Calculated properties

| Formula | System | Method | Remark | E<sub>seg</sub> relative to an interstitial site in bulk Cu (negative if bound) [eV] |
|---|---|---|---|---|
| N at the Σ13 (431) symmetric tilt grain boundary about [-111] in fcc Cu | substituting on the most compressed Cu site, one solute atom per 0.98 nm² | r2SCAN meta-GGA | this method missed its lab check; the solute relaxes over 1 Å off that site | 0.35 |